LDA predicts that MnCoNi2B4 (Pm, no. 6) has a DOS within ~0.2 eV of EF of 0.456 states/eV per atom and a maximum spin magnetic moment on a single atom of 0.000 μ_B. r2SCAN+D3(BJ)-ATM predicts that Cu3CS4 (I-42m, no. 121) (-0.5% uniaxial strain along [001]) (remark: doubtful: the average over energy may be far from the value at the Fermi level itself, and can even change the other way) has a DOS within ~0.2 eV of EF of 0.620 states/eV per atom. TM gives FeCoSi (P6_3/mmc, no. 194) a DOS within ~0.2 eV of EF of 0.922 states/eV per atom, a spin polarization P close to the Fermi level of -40.66 % and a maximum spin magnetic moment on a single atom of 2.162 μ_B. mBEEF gives Ta2Co3Cu (R-3m, no. 166) a DOS within ~0.2 eV of EF of 0.837 states/eV per atom. HSE06 gives ScCoC2 (P4/nmm, no. 129) a DOS within ~0.2 eV of EF of 0.083 states/eV per atom. MS-B86bl gives Sc2S (P6_3mc, no. 186) a DOS within ~0.2 eV of EF of 0.938 states/eV per atom. HSE06 gives Au7Cu (I4/mmm, no. 139) (remark: doubtful) a DOS within ~0.2 eV of EF of 0.239 states/eV per atom. vdW-DF3-opt1 gives Nb7Pt (I4/mmm, no. 139) a DOS within ~0.2 eV of EF of 0.821 states/eV per atom. r2SCAN predicts that TaV5Rh2 (P-4m2, no. 115) (-2% biaxial strain in the (001) plane) (remark: doubtful: the average over energy may be far from the value at the Fermi level itself, and can even change the other way) has a DOS within ~0.2 eV of EF of 0.725 states/eV per atom. LDA gives ordered Zn4Al0.5Ga0.5 (C2/m, no. 12) (-1.5% biaxial strain in the (001) plane) a DOS within ~0.2 eV of EF of 0.298 states/eV per atom. PBEsol gives SrLaRu2Pb2 (P4mm, no. 99) (on the lattice of SrLaRu2Ge2) a DOS within ~0.2 eV of EF of 0.946 states/eV per atom. MS0 gives Co4Ga3Sn (P4/mmm, no. 123) a DOS within ~0.2 eV of EF of 0.416 states/eV per atom. LDA gives FeSi (P63/mmc) (started as NiAs type) a DOS within ~0.2 eV of EF of 0.882 states/eV per atom and an avg. Fermi velocity vF of 3.341 10⁵ m/s. HLE17 predicts that VFeIrNi (Pmmm, no. 47) (+1% biaxial strain in the (001) plane) (remark: doubtful) has a DOS within ~0.2 eV of EF of 0.667 states/eV per atom, an avg. Fermi velocity vF of 3.866 10⁵ m/s, a spin polarization P close to the Fermi level of -57.48 % and a maximum spin magnetic moment on a single atom of 2.887 μ_B. vdW-DF-cx gives LaCuZn2Si (Imm2, no. 44) a DOS within ~0.2 eV of EF of 0.379 states/eV per atom. r2SCAN predicts that MnCoSn (I4mm, no. 107) has a DOS within ~0.2 eV of EF of 0.690 states/eV per atom, an avg. Fermi velocity vF of 3.167 10⁵ m/s, a spin polarization P close to the Fermi level of -60.64 % and a maximum spin magnetic moment on a single atom of 3.743 μ_B.